Computed values

formula; symmetry; system; theory; remark; result
intergranular diffusion of C along the Σ5 (001) twist grain boundary of fcc Ir; -; -; RPBE; the same calculation in r2SCAN missed its lab check; segregation energy from the Ir lattice interior, most stable bulk site as reference (negative = stable segregation) -1.03 eV
hydroxylated α-cristobalite SiO2(101) (single silanols, 4.9 OH/nm²); -; band of the Mo-O stretch of O bonded to Mo (one mode per cell) at the reacting site before the step O-MoOCl3* + H → O-MoOCl2* + HCl (earlier: MoOCl4 binds at O-H and loses Cl as HCl), 1.6 nm² surface cell; r²SCAN+rVV10; such values missed their lab check in r2SCAN+rVV10; "harmonic vibrational frequency 1057 cm^-1; harmonic wavenumber with deuterium substituted for hydrogen 1057 cm^-1"
4H-SiC; -; O at an interstitial site adjacent to a Si-on-C antisite defect (O(i)–Si(C)), 4H polytype, charge -1, spin 1/2, on the hexagonal site of C, about Cs symmetry, nucleus: C with 4 Si at 1.86 to 1.91 Å, 4.25 Å from the atom with the most spin; DD-PBE0 on HSE06 geometries; this charge is never the stable one; "A_iso(¹³C) 18.1 MHz; ¹³C anisotropic hyperfine parameter b (A∥ = a + 2b) 1.69 MHz; Voronoi atomic spin population ρ 0.018 electrons"
monolayer WSe2 supported by a polar CuBiP2Se6 monolayer; -; WSe2 (2×2) on the copper side of the polar monolayer (1×1), the latter strained to match and polarized toward the interface; optB86b-vdW; "not checked against measurements; sensitive to the choice of valence shells"; "interlayer binding energy 20.99 meV/Å^2; van der Waals gap (distance between facing atomic planes) 3.310 Å"
zinc-blende GaP; F-43m; N on P's site next to a vacancy of P, charge 0, spin 1/2, about C1 symmetry, nucleus: P with 4 Ga at 2.34 to 2.44 Å, 2.44 Å from the atom with the most spin; r²SCAN on HSE06 geometries; "this charge is never the stable one; the isotropic part lacks core polarization"; "isotropic ³¹P hyperfine coupling constant 166 MHz; dipolar ³¹P hyperfine coupling T (A∥ = A_iso + 2T) 19.7 MHz"
clean Si(100)-p(2×2) asymmetric-dimer surface after addition of 13.5 F/nm²; -; one impact of a neutral 50 eV Ar atom, incident at 55° from the normal, on a line that passes 1.98 Å from F 1.0 Å above the top and 0.81 Å from F 0.9 Å above the top, slab at 0 K, at the moment of the greatest force on the projectile; r2SCAN meta-GGA; "not checked against measurements; one trajectory, not a mean"; potential energy relative to the slab at rest and the projectile at infinity 13.38 eV
amorphous In-Ga-Zn oxide (In:Ga:Zn = 2:1:2); -; "O atom (bonded to 2 In and 1 Ga; 2.90 Å from the defect) at interstitial H (charge -1; as a hydroxyl; nearest metals Zn at 2.4 Å, Zn at 2.5 Å, In at 2.7 Å, In at 2.9 Å and In at 3.0 Å)"; r2SCAN meta-GGA; "such values missed their lab check; a learned potential made the glass; it may ionize in a larger cell; metals trap two of the electrons, and in HSE06 such forms are almost never as stable as charge +1; includes a lasting rearrangement of the glass"; "nuclear quadrupole coupling constant C_Q of ¹⁷O 6.00 MHz; quadrupolar asymmetry parameter η_Q 0.29"
gas-phase proton-transfer reaction ReF6 + HCl → ReClF5 + HF; -; -; ωB97M-V//ωB97X-D3(BJ); -; "ratio of the Eckart tunneling-corrected to the uncorrected rate constant for the highest TS at 100 °C 1.3; ratio of the Eckart tunneling-corrected to the uncorrected rate constant for the highest TS at 200 °C 1.2; ratio of the Eckart tunneling-corrected to the uncorrected rate constant for the highest TS at 300 °C 1.1; ratio of the Eckart tunneling-corrected to the uncorrected rate constant for the highest TS at 400 °C 1.1"
amorphous indium-zinc oxide (1:2 In:Zn); -; Zn atom (bonded to 4 O at 1.94 to 2.15 Å), sample 4, generated by quenching, no defect introduced; r2SCAN meta-GGA; "such values missed their lab check; a learned potential made the glass"; "⁶⁷Zn quadrupole coupling C_Q (eQV_zz/h) -26.2 MHz; quadrupolar asymmetry parameter η_Q 0.24"
amorphous gallium-zinc oxide (1:5 Ga:Zn); -; O atom (neighbours Zn at 1.91 Å (which has 4 O), Zn at 1.95 Å (4 O), Zn at 2.00 Å (4 O), Ga at 2.08 Å (5 O)), pristine structure from quench run 1, 1 eV line broadening, absolute energy scale set by the measured peak of ZnO; r²SCAN with a full core hole; "such values missed their lab check; a learned potential made the glass"; "rising-edge energy at 0.25 Mb in the O K-edge absorption spectrum 532.28 eV; center of mass of the O K-edge XAS spectrum between 528 and 548 eV 538.64 eV; location of the 1st of 2 maxima in the O K-edge absorption cross-section 534.7 eV; hν at the 2nd of 2 O K-edge absorption maxima 537.8 eV"
initially bare tetragonal SrTiO3(001), TiO2-ended, after adsorbing 2.5 HCl per nm²; -; 1.21 nm² cell; r²SCAN+rVV10; -; "Q_Bader (mean) of added H bound to 1 O 0.59 e; d(H-O), mean for added H bonded to 1 O 0.971 Å"
AlH3 + NiCl2 → AlH3Cl + NiCl reaction with all species adsorbed on Al-terminated NiAl(100); -; -; r²SCAN+rVV10//rev-vdW-DF2; this method puts whole depositions too far uphill; reaction energy for separately adsorbed reactants and products 0.08 eV
reactant complex of the gas-phase protolysis CuI + (CH3)2NNH2 → Cu(CH3N(CH3)NH) + HI; -; singlet spin state; ωB97X-D3(BJ); -; "H–I distance (bond formed in the reaction) 4.83 Å; Mayer bond order of the H–I bond formed in the reaction 0.00"
clean monoclinic ZrO2(-111) surface; -; "Cl atom (in Cl3Ge; bonded to Ge, and to Zr of the surface; one of 2 alike) of reacted GeCl4 (split into Cl3Ge (on O and Zr) and Cl (on Zr)), adsorbed at an areal density of 0.75/nm²"; PBEsol ΔSCF on r²SCAN+rVV10 geometries; "its lab check passed, but had no case like this; other products may be lower"; Cl 2p3/2 binding energy (referenced to the vacuum level of the adsorbate-free surface, calibrated to one measured line) 205.33 eV
bixbyite In2O3 exposing an adsorbate-free (111) plane; -; "surface In atom (bonded to 4 O, and to O of the adsorbate; 0.9 Å below the adsorbate-free surface's top heavy atom) beside adsorbed atomic O, adsorbed at an areal density of 0.56/nm²"; PBEsol ΔSCF on r²SCAN+rVV10 geometries; "its calibration, in a metal, may not carry over; a bond of the surface opens"; In 3d5/2 binding energy (referenced to the vacuum level of the adsorbate-free surface, calibrated to one measured line) 449.07 eV
an O vacancy near the interface of HfO2/SiO2 on Si(001) (model 2); -; 1.1 Å into the amorphous HfO2 from interface 3, the second interface of SiO2 with HfO2, at a site bonded to 2 Hf + 1 Si; r2SCAN meta-GGA; "one site in one model; includes a wider rearrangement of the stack; not converged with the cell's size; a lower structure may be missing; the same calculation in HSE06 missed its lab check"; defect level (+2/0) above E_V of silicon 0.38 eV